Computed values

We ran r²SCAN on the (110) face of BaCa2Sn (space group Cmcm) (9.5 Å thick film) and found that its work function is 3.16 eV.
When Zr3CuP (space group Cmcm) is calculated with TM (remark: doubtful: it includes the strain energy of another functional's geometry), the enthalpy of formation is -0.61 eV/atom.